Calculated properties

Ga₃AuHf₃ (#12); r²SCAN; volume: 18.2 Å³ per atom
ZnInLaTe₃ (#11); Hartree-Fock; volume: 45.3 Å³ per atom